PBEsol gives hexagonal CuF (P6₃mc, No. 186) (remark: doubtful: the gap is so narrow that the bands may be crossed or inverted) a computed band gap of 0.0 eV.
AM05 gives monoclinic GeRb₂S₃ (C2/m, No. 12) (biaxial ε_∥ = +4.5%, (001) plane) a computed band gap of 2.2 eV.
HSE06 predicts that monoclinic In₃N₈Sc₄Y (Pm, No. 6) (biaxial ε_∥ = +1.6%, (001) plane) has a computed band gap of 2.1 eV.
HSEsol gives an atomically thin sheet of MoSeTe a computed band gap of 1.9 eV.